Within PBEsol+U, Nb substituting for Ge in Ni2GeO4 [Fd-3m] (1 in 4) is found to have a total spin magnetic moment of the cell of 15.05 μB and a largest local magnetic moment (spin contribution) of 1.776 μB. Within rVV10, Cu substituting for S (site 1 of 3) in ZrS3 [P21/m] (1 in 24) (remark: doubtful) is found to have a total spin magnetic moment of the cell of 0.333 μB and a largest local magnetic moment (spin contribution) of 0.032 μB. Within r2SCAN+rVV10, an antimony-for-selenium substitution (Sb(Se)) in CrSeI [P21/m] (1 in 8) (remark: doubtful) is found to have a total spin magnetic moment of the cell of 23 μB and a largest local magnetic moment (spin contribution) of 3.099 μB. An iron-for-cobalt substitution (Fe(Co)) in Li2CoGeS4 [Pc] (1 in 4) was studied in r2SCAN+rVV10, where its total spin magnetic moment of the cell equals 13 μB and its largest local magnetic moment (spin contribution) equals 3.391 μB. A neutral osmium vacancy (V(Os)) in OsClBr3 [Cc] (30-atom cell) was studied in mBEEF, where its total spin magnetic moment of the cell equals 12 μB and its largest local magnetic moment (spin contribution) equals 1.814 μB. A tellurium-for-scandium substitution (Te(Sc)) in wolframite-type ScTaO4 [P2/c] (1 in 8) was studied in AM05, where its total spin magnetic moment of the cell equals 0.998 μB and its largest local magnetic moment (spin contribution) equals 0.391 μB. Within DD-r2SCANH, a gallium-for-manganese substitution (Ga(Mn)) in Tl2MnSnCl6 [R-3] (1 in 4) (remark: not the ground state) is found to have a total spin magnetic moment of the cell of 16 μB and a largest local magnetic moment (spin contribution) of 4.578 μB. Within AM05, a nickel-for-iron substitution (Ni(Fe)) in monoclinic FeAsO4 (1 in 8) (remark: not the ground state; doubtful: a missing or small moment may come from starting with too little spin, or none) is found to have a total spin magnetic moment of the cell of 36 μB. Within rMS-RPBEl, a rhenium-for-iridium substitution (Re(Ir)) in rutile-type IrO2 (1 in 8) (remark: doubtful) is found to have a total spin magnetic moment of the cell of 0.490 μB. A lithium-for-zirconium substitution (Li(Zr)) in cubic perovskite BaZrO3 (1 in 8) was studied in PBEsol (remark: doubtful: the moment doesn't fit the electron count, so bands are partly filled on this k-mesh), where its total spin magnetic moment of the cell equals 2.347 μB and its largest local magnetic moment (spin contribution) equals 0.308 μB. Within mBJ, a tin-for-niobium substitution (Sn(Nb)) in cation-ordered rock salt Li3NbO4 (1 in 4) is found to have a total spin magnetic moment of the cell of 1 μB and a largest local magnetic moment (spin contribution) of 0.289 μB. A selenium-for-iodine substitution (Se(I)) in ordered CsBr0.6I0.4 [C2/m] (1 in 6) was studied in optB86b-vdW, where its total spin magnetic moment of the cell equals 0.999 μB and its largest local magnetic moment (spin contribution) equals 0.493 μB. A neutral aluminum vacancy (V(Al)) in In2GaAlP4 [Pc] (32-atom cell) was studied in PBEsol (remark: doubtful: the moment doesn't fit the electron count, so bands are partly filled on this k-mesh), where its total spin magnetic moment of the cell equals 0.638 μB and its largest local magnetic moment (spin contribution) equals 0.044 μB. A neutral interstitial helium atom (He(i)) in ScNiF5 [C2/c] (28-atom cell) was studied in TASK (remark: not the ground state), where its total spin magnetic moment of the cell equals 8 μB and its largest local magnetic moment (spin contribution) equals 1.800 μB. Within PBEsol, Ir substituting for Sn in Ca2SnO4 [Pbam] (1 in 4) is found to have a total spin magnetic moment of the cell of 1 μB and a largest local magnetic moment (spin contribution) of 0.524 μB. P substituting for O (site 2 of 2) in BeH2O2 [P212121] (1 in 16) was studied in r2SCAN (remark: doubtful: the cell isn't fully relaxed), where its total spin magnetic moment of the cell equals 1 μB and its largest local magnetic moment (spin contribution) equals 0.115 μB. Within r2SCAN, a gallium-for-silicon substitution (Ga(Si)) (site 2 of 5) in GeSi5 [P-6m2] (1 in 40) (remark: doubtful: the moment doesn't fit the electron count, so bands are partly filled on this k-mesh) is found to have a total spin magnetic moment of the cell of 0.556 μB and a largest local magnetic moment (spin contribution) of 0.047 μB. Within r2SCAN, a nickel-for-magnesium substitution (Ni(Mg)) in MgVO3 [Cmcm] (1 in 6) is found to have a total spin magnetic moment of the cell of 8 μB and a largest local magnetic moment (spin contribution) of 1.643 μB. A bismuth-for-selenium substitution (Bi(Se)) (site 3 of 3) in Cs2La2SSe3 [P3m1] (1 in 12) was studied in vdW-DF-cx, where its total spin magnetic moment of the cell equals 1 μB and its largest local magnetic moment (spin contribution) equals 0.630 μB. Within r2SCAN, a nitrogen-for-oxygen substitution (N(O)) (next to 2 Ta) in Ba2FeTaO6 [P4/mmm] (1 in 24) (remark: not the ground state; doubtful) is found to have a total spin magnetic moment of the cell of 18.99 μB. Within PBEsol+SOC, a neutral Tl vacancy in Na2AgTlF6 [R3] (40-atom cell) is found to have a total spin magnetic moment of the cell of 2.97 μB, a largest local magnetic moment (spin contribution) of 0.534 μB and a maximum absolute m_orb over all atomic sites of 0.105 μB. A copper-for-titanium substitution (Cu(Ti)) in alpha-PbO2-type TiO2 (1 in 8) was studied in r2SCAN, where its total spin magnetic moment of the cell equals 1 μB and its largest local magnetic moment (spin contribution) equals 0.525 μB. Within PBEsol, a silicon-for-boron substitution (Si(B)) (site 2 of 2) in Ba5B4O10F2 [C2/c] (1 in 8) is found to have a total spin magnetic moment of the cell of 1 μB and a largest local magnetic moment (spin contribution) of 0.090 μB. A silicon-for-selenium substitution (Si(Se)) (site 1 of 3) in Ag3PSe4 [Pmn21] (12.5% Si) was studied in DD-PBE0 (remark: doubtful), where its total spin magnetic moment of the cell equals 0.500 μB and its largest local magnetic moment (spin contribution) equals 0.122 μB.